First-principles data

HgSn2Bi2 intermetallic (I4/mmm) | r2SCAN+rVV10 | states at Fermi level with spin-orbit coupling: 0.35 per eV per atom